Calculated properties

crystal & symmetry & case & functional & remark & substitution energy [eV] \\
\hline
wolframite-type gallium tantalate & P2/c, monoclinic & Na-on-Ta substitution (Na$_\text{Ta}$), on 1 of 8 sublattice sites & AM05 & doubtful: it includes the strain energy of another functional's geometry & 12.88 \\
ordered Sn$_{0.25}$Si$_{0.25}$Ge$_{0.5}$ & P-4m2, tetragonal & Pb-on-Si substitution (Pb$_\text{Si}$) (site 1 of 2), on 1 of 8 sublattice sites & DFT-HSE06 & doubtful: it includes the strain energy of another functional's geometry & 0.54 \\
gold thallium sulfide (AuTlS$_{2}$) & P4/mbm, tetragonal & Sn-on-Tl substitution (Sn$_\text{Tl}$), on 1 of 8 sublattice sites & DFT-PBEsol & - & 0.50 \\
rock-salt cadmium selenide & - & I-on-Se substitution (I$_\text{Se}$), on 1 of 16 sublattice sites & BEEF-vdW & - & -0.23 \\
GeS2 & Fdd2 & Cd substituting for Ge (site 1 of 2), 1 in 12 & DFT-r2SCAN & - & 1.29 \\
MnFeSi2 & P4/mmm & Ru substituting for Fe, 1 in 8 & DFT-HSE06 & - & -1.50 \\
L12 Co$_{3}$V & - & Pd-on-vanadium substitution (Pd$_\text{V}$), on 1 of 8 sublattice sites & DFT-PBEsol & - & 2.55 \\
trimanganese silicide (Mn$_{3}$Si) & Fm-3m, cubic & Au-on-Si substitution (Au$_\text{Si}$), on 1 of 8 sublattice sites & DFT-r2SCAN & doubtful: the cells may be in different spin or electronic states, so their differences needn't come from the stated change & -0.72 \\
TaPt2 & I4/mmm & Al substituting for Pt, 1 in 18 & PET-OMat-S (machine-learned potential) & - & 0.31 \\
intermetallic Ti$_{3}$Ag$_{2}$ & I4/mmm, tetragonal & Pb-on-Ag substitution (Pb$_\text{Ag}$), on 1 of 18 sublattice sites & r²SCAN+SOC & doubtful: it includes the strain energy of another functional's geometry & -0.05 \\
ordered ZnS$_{0.5}$Se$_{0.25}$Te$_{0.25}$ & I-4, tetragonal & As-on-Se substitution (As$_\text{Se}$), on 1 of 5 sublattice sites & DFT-PBEsol & doubtful & 2.00 \\
intermetallic Mg$_{3}$Rh$_{2}$PdIn$_{3}$ & P-62m, hexagonal & Co-on-Rh substitution (Co$_\text{Rh}$), on 1 of 6 sublattice sites & DFT-r2SCAN & - & 1.67 \\